DFT-PBEsol predicts that NaYNi4Si2 (No. 187) has an electronic density of states near the Fermi level (within about 0.2 eV) of 0.596 states/eV per atom.

WC gives hcp lanthanum an electronic density of states near the Fermi level (within about 0.2 eV) of 1.834 states/eV per atom and an average Fermi velocity of 3.668 10⁵ m/s.